DFT results

## orthorhombic ZrCl4 (zirconium chloride) (P2_12_12)
r2SCAN+rVV10 results
formation energy: -2.15 eV per atom
expt.: ZrCl4 (P2/c): formation enthalpy -980.5 kJ/mol (single crystal, 298 K)

## KBiO3 (R-3c)
r2SCAN meta-GGA results
formation energy: -1.29 eV per atom

## Nb (P42/mnm)
r2SCAN meta-GGA results
formation energy: 0.08 eV per atom

## hexagonal LaAl2 (lanthanum dialuminide) (P6_3/mmc)
r2SCAN meta-GGA results
formation energy: -0.52 eV per atom
expt.: LaAl2 (Fd-3m): formation enthalpy -150.7 kJ/mol

## hexagonal Sr4CuAsS3 (P6_3/mmc)
r2SCAN meta-GGA results
formation energy: -1.95 eV per atom

## orthorhombic Zr3Ge5 (Cmcm)
r2SCAN meta-GGA results
formation energy: -0.68 eV per atom

## tetragonal CsBO2 (caesium metaborate) (P4_12_12)
r2SCAN+rVV10 results
formation energy: -2.43 eV per atom
expt.: CsBO2 (R-3c): formation enthalpy -972 kJ/mol, or -2.519 eV/atom (298 K)

## Ca7Pt3 (P63mc)
r2SCAN meta-GGA results
formation energy: -0.73 eV per atom